{"formula": "gas-phase ion-pair formation e⁻ + GaCl2(dmae) → GaCl(dmae)⁺ + Cl⁻ + e⁻", "case": "dmae: 2-dimethylaminoethoxo", "xc": "ωB97M-V//ωB97X-D3(BJ)", "remark": "not checked against measurements", "Eth (thermochemical, 0 K) [eV]": 7.06}
{"formula": "iridium oxide (IrO2)", "sg": "P4_2/mnm", "xc": "RPBE + Boltzmann transport", "remark": "the same calculation in r2SCAN missed its lab check", "electrical resistivity due to phonon scattering at 295 K, current along a [micro-ohm cm]": 8.19, "electrical resistivity due to phonon scattering at 295 K, current along c [micro-ohm cm]": 13.4, "orientationally averaged phonon-limited resistivity at 295 K [micro-ohm cm]": 9.41}
{"formula": "amorphous InGaZnO4 of low density (5.53 g/cm³)", "case": "O atom (bonded to 4 In; 3.71 Å from the defect) at an O vacancy (charge +2; the missing O was bonded to 2 In and 1 Zn; nearest metals In at 2.2 Å, In at 2.4 Å, Zn at 2.6 Å, Zn at 3.7 Å and Zn at 3.7 Å)", "xc": "LAK on r²SCAN geometries", "remark": "such values missed their lab check; a learned potential made the glass", "nuclear quadrupole coupling constant C_Q of ¹⁷O [MHz]": 2.58}
{"formula": "hydroxylated α-cristobalite SiO2(101) (single silanols, 4.9 OH/nm²)", "case": "band of the Si-O stretch of OH bonded to Si (mixed with the motion of the slab's own bonds; one mode per cell) at the reacting site after the step O-H* + Hf(OMe)4 → O-Hf(OMe)3* + MeOH, 1.6 nm² cell", "xc": "PBEsol", "remark": "such values missed their lab check in r2SCAN+rVV10; the product may have lower forms", "vibrational frequency in the harmonic approximation [cm-1]": 943}
{"formula": "hydrogen loss from adsorbed Si3H8 (Si3H8* → SiH3SiH2SiH2* + H*) on the Ni/Si-terminated NiSi(010) slab with bulk axes b < a < c", "xc": "rev-vdW-DF2", "remark": "not checked against measurements; an adsorbate has partly split", "ΔrE for separately adsorbed species [eV]": -0.55}
{"formula": "appearance of Cl⁺ from gaseous GeCl3(NCO) under electron impact (co-products: GeCl2(NCO) + 2 e⁻)", "xc": "r²SCAN-D4//ωB97X-D3(BJ)", "remark": "not checked against measurements", "Eth (thermochemical, 0 K) [eV]": 16.77}
{"formula": "cyclo[CH(O)CH2CH2CHCHCH] adsorbed on Rh(111)", "xc": "optB88-vdW//rev-vdW-DF2", "remark": "the same calculation in rev-vdW-DF2 missed its lab check", "formation energy w.r.t. H2O(g) + CH4(g) + H2(g) [eV]": 4.81}
{"formula": "alpha-alumina", "case": "nitrogen atom occupying an oxygen lattice site paired with an aluminum monovacancy, charge -3, spin 1/2, about C1 symmetry, nucleus: N with 3 Al at 1.82 to 1.89 Å, part of the defect and with the most spin", "xc": "HSE06", "atomic p spin population ρp (PAW sphere) [electrons]": 0.548}